intermetallic Ru2CoNi2Al5 (P4/mmm, no. 123), Ru-site Ir, site fraction 1/8 | PBEsol+DMFT | largest persistent d-electron local moment in the paramagnet: 0.289 Bohr magnetons | maximum short-time (τ = 0) d-shell moment: 1.365 Bohr magnetons
Ta4C2SbAs (P-6m2), (11-20) surface, 5.0 Å film | r2SCAN+SOC (remark: doubtful: it includes the strain energy of another functional's geometry) | surface formation energy: 2.07 J m⁻²
ordered In0.5Al0.5P0.5As0.5 (Cm, no. 8), neutral In antisite on the Al site (next to 1 As and 3 P), 36-atom simulation cell, with respect to the elemental phases | r2SCAN+D4 (remark: doubtful: it includes the strain energy of another functional's geometry) | E_form: 0.54 eV
intermetallic Ni3Al2ZnGa (C2/m, no. 12) | DFT (PBEsol) | density of electronic states g(E) within roughly 0.4 eV on either side of the Fermi level: 0.486 states/eV per atom | Ni3Zn3Ga–Ni3Al3Ga mixing energy (R-3m endmembers as reference): 2.421 meV/atom
ordered In0.2Al0.8P0.6Sb0.4 (R3m, no. 160), (11-20)-oriented surface, film thickness 6.2 Å | HSE06 hybrid DFT | calculated minimum vertical band gap: 0.808 eV
alpha-zinc orthovanadate, Zn-site Ti (site 2 of 2), site fraction 1/6 | r2SCAN+D3(BJ)-ATM | net spin magnetic moment per cell: 2 Bohr magnetons | maximum local spin moment: 0.645 Bohr magnetons
Sc4BBrCl4 (C2/m) | r2SCAN meta-GGA | shortest interatomic distance: 2.281 Å
SnClI (Pnma, no. 62) | r2SCAN meta-GGA | calculated maximum bandgap in the neighbourhood of the Fermi energy: 2.741 eV | calculated energy gap between occupied and unoccupied states: 2.741 eV
sodium niobium selenide (Na3NbSe4) (I-43m, no. 217), (001)-oriented surface, film thickness 18.4 Å | r2SCAN meta-GGA | calculated minimum vertical band gap: 1.640 eV
zirconium vanadium sulfide (Zr3VS8) (R-3m, no. 166), sheet, 2L | HSE06+D3(BJ) | net spin moment: 0.08 Bohr magnetons per atom
intermetallic VW2 (I4/mmm, no. 139) | TM | density of electronic states g(E) within roughly 0.2 eV on either side of the Fermi level: 0.466 states/eV per atom | Fermi-surface average of vF: 6.560 10⁵ m/s
SnPS3, sheet | DFT (PBEsol) | electron affinity χ: 4.09 eV